formula; symmetry; theory; remark; result
BaAg2Sn2; C2/m; DFT-r2SCAN; -; formation energy -0.4 eV per atom
La3TiIn12; P4/mmm; DFT-r2SCAN; metallic, and in good metals electrons carry most of the heat; "bulk/shear modulus ratio 2.00; longitudinal acoustic velocity 3.52 km s⁻¹; sound velocity vT (shear mode) 1.93 km s⁻¹; average speed of sound 2.15 km s⁻¹; Debye characteristic temperature 217 K; amorphous limit of the lattice thermal conductivity 0.47 W/mK"